* CrRh$_3$ in Pm$\bar{3}$m, Cr-site Cu, 1 in every 8 substituted: HSE (remark: doubtful) substitution energy 0.9 eV